Simulation summary

rev-vdW-DF2 run on GaAuTe2 [I-42d] finished: mean atomic volume = 31 Å^3/atom
SCAN+rVV10 run on zirconium(IV) sulfide (ZrS2) [Cmc2_1] finished: mean atomic volume = 23 Å^3/atom